First-principles data

an O vacancy with added 2 F near the interface of SiO2 on Si0.75Ge0.25(110) strained to Si, 0.3 Å into the amorphous SiO2 from interface 1
functional: r2SCAN meta-GGA
remark: one site in one model; shallow levels aren't counted
thermodynamically stable charge state for all Fermi levels in the Si0.75Ge0.25 gap: 0.00 e